H3PO4-promoted Si–N hydrolysis of the silicon nitride model cluster Si(NH2)(OH)2-NHSiH3 in water, 3 further explicit waters, etchant at 1 mol/L, associative path by PBE0-D3(BJ)/SMD//B3LYP-D4 (remark: this method missed its lab check; probably overstates the barrier, as another protonated group would leave first; ωB97M-V's Si-N barriers are far below those from measured etch rates) → effective activation Gibbs energy at 25 °C (maximum rise above the lowest preceding minimum, reactants and off-path minima included) 46.9 kJ/mol, log10(k_Eyring/s⁻¹) per bond at 25 °C with 1 mol/L etchant 4.6
wurtzite AlN with Gd on 4.17% of the cation sites, stress-free, one quasi-random Al46Gd2N48 cell by r²SCAN+rVV10 → static k value perpendicular to the c-axis at fixed strain 8.18, static k value along c at fixed strain 9.67
Al substituting for Ru at the Σ3 (111)[1-10] symmetric tilt grain boundary in CsCl-type RuAl, 1.62 solute atoms per nm² by GGA-PBEsol (remark: not checked against measurements) → segregation energy from the same sort of site in bulk RuAl (negative if bound) at the most stable site -0.64 eV
hydrogenated amorphous carbon with 36 atomic percent hydrogen (simulated as C96H54), one HCl molecule, at one cell's lowest site, centred 2.35 Å from the nearest atom of the undisturbed glass, closest contact H to H 2.25 Å by r²SCAN on r²SCAN+rVV10 geometries (remark: not checked against measurements; the glass is a bond-switching model; for the intact gas, which may also react with the glass) → E_sol (vs. free gas, < 0 if bound) 0.00 eV
diamond-cubic Ge (Fd-3m), Hf_i diffusion, path: the lowest for long-range travel, charge +2 by GGA-PBEsol (remark: the same calculation in r2SCAN missed its lab check) → migration volume (positive if pressure raises the barrier) 12.2 Å³, strain derivative of the migration barrier for biaxial strain in the (001) plane (tensile positive) -60 meV/%, (∂E_m/∂ε)_min over orientations, uniaxial stress along [110], tension positive -32 meV/%, max. dE_m/dε over orientations (uniaxial stress ∥ [110], tensile ε > 0) -26 meV/%
GaAs (F-43m) with a substitutional boron concentration of 1.4×10²¹ cm⁻³ (6.25% of the gallium sublattice), periodic array of neutral dopants, at the undoped r2SCAN lattice, no spin-orbit coupling by LAK on r²SCAN geometries (remark: not checked against measurements) → number of delocalized host-band carriers per dopant atom 0.00
amorphous InGaZnO4 of low density (5.53 g/cm³), In atom (neighbours O at 2.09, 2.12, 2.22 and 2.32 Å; H at 2.13 Å; nearest metal Zn at 3.00 Å; 2.13 Å from the defect) with the most spin in its sphere at an O vacancy holding one H (charge 0; as H on metal; the missing O was bonded to 1 In and 2 Ga; nearest metals Ga at 1.7 Å, In at 2.3 Å, Ga at 2.5 Å, Ga at 3.5 Å and Zn at 3.6 Å) by HSE06 on r²SCAN geometries (remark: a learned potential made the glass; it may ionize in a larger cell; this form is never the stable one in HSE06) → s-like net spin within the atom's PAW radius 0.131 electrons, l = 1 projected spin population in the atom's PAW augmentation sphere 0.062 electrons, spin-up minus spin-down d occupation in the atom's PAW sphere 0.009 electrons
bare Ru(0001) slab, reaction Ti(NMe2)4 → Ti(NMe2)3* + NMe2* (Ti(NMe2)4 = tetrakis(dimethylamido)titanium) at a full inhibitor layer of bis(dimethylamino)dimethylsilane (bound by SiMe2(NMe2)2 → SiC6H17N2* + ½ H2; 1.9 per nm²), less one molecule per cell,, 1.57 nm² cell by r²SCAN+rVV10 (remark: the inhibitors move aside, over an unknown barrier) → atoms-in-molecules (AIM) charge of the reacting Ru atom at the transition state -0.07 e, atoms-in-molecules (AIM) charge of the reacting Ti atom at the transition state 1.85 e, atoms-in-molecules (AIM) charge of the reacting N atom at the transition state -1.13 e
H2O on Al/Rh-terminated RhAl(110) by r²SCAN+rVV10//rev-vdW-DF2 (remark: the same calculation in rev-vdW-DF2 missed its lab check on binding energies) → harmonic ΔG_ads at 200 °C, 10 Pa 0.48 eV, harmonic ΔG_ads at 300 °C, 10 Pa 0.69 eV, harmonic ΔG_ads at 400 °C, 10 Pa 0.90 eV
the Al vacancy on Al/Ti-terminated L10 TiAl(101), ideal cut by RPBE (remark: not checked against measurements; its lowest form is Ti vacancy plus Ti on Al's site; uses lower magnetic states in which it wasn't relaxed) → E_form^eff (T = 300 °C, vs. bulk crystal at exact stoichiometry) 1.36 eV
Rh2Si (Pnma) by r²SCAN + Boltzmann transport (remark: this method missed its lab check; the mean free path is too short for Boltzmann transport to be reliable) → electron-phonon resistivity at 295 K along [100] 59.9 uOhm cm, b-axis phonon-limited resistivity at 295 K 63.7 uOhm cm, phonon-limited electrical resistivity along c at 295 K 42.3 uOhm cm, ρ_ph,avg at 295 K (average over directions) 53.5 uOhm cm
amorphous quaternary In-Ga-Zn-O oxide, In:Ga:Zn = 1:3:2 by atom count by r²SCAN (remark: a learned potential made the glass) → population of 4-fold In sites as a share of all In 3 %, population of 5-fold In sites as a share of all In 53 %, population of 6-fold In sites as a share of all In 44 %
O interstitial in 3:1:2 (In:Ga:Zn) amorphous In-Ga-Zn oxide, at a site where it rests at charge 0 as a peroxide ion, with O bonded to Ga at 1.86 Å, In at 2.27 Å, and O bonded to Zn at 2.02 Å, In at 2.32 Å by HSE06 (relaxed in HSE06) (remark: a learned potential made the glass; not checked against measurements, and a related check on crystals missed; the RPA puts such levels lower in energy; one site in one model) → (0/-2) transition level below the conduction band 0.51 eV
surface reaction [Mo(CH3C(CH2)(CH3)N)((CH3)3CN)]_ad → [Mo((CH3)3CN)]_ad + [CH3C(CH2)(CH3)N]_ad on the (111) facet of Mo by harmonic transition-state theory on rev-vdW-DF2 (remark: this method missed its lab check on barriers) → log10 of the rate constant of the forward reaction in s⁻¹ at 200 °C 0.4, log10 of the rate constant of the forward reaction in s⁻¹ at 300 °C 2.6, log10 of the rate constant of the forward reaction in s⁻¹ at 400 °C 4.2, log10 of the reverse rate constant in s⁻¹ at 300 °C, per site at unit coverages 7.4
SiO2/Si(001) stack (structure 2), Si atom (bonded to 3 Si at 2.35 to 2.41 Å; 0.0 Å from the defect's centre; 0.9 Å into the Si from the interface) at a Si dangling bond (backed by three Si, a model of the Pb1 centre) (charge -1; 0.9 Å into the Si from the interface) in a stack by HSE (remark: one small model of the interface) → Si IAO charge (ground state) -0.38 e
diamond-structure Ge (Fd-3m) in which As replaces 0.781% of the atoms (N_As = 3.4×10²⁰ cm⁻³), periodic array of neutral dopants, at the undoped r2SCAN lattice, no spin-orbit coupling, conduction band edge taken at L by LAK on r²SCAN geometries (remark: not checked against measurements) → doping-induced shift of the lowest level of the split conduction band edge -0.250 eV, unfolded spectral weight of the lowest component of the split conduction band minimum 14 %, doping-induced energy shift of the second level from the bottom of the split CB edge manifold -0.021 eV, spectral weight of the second-lowest CBM-derived level 81 %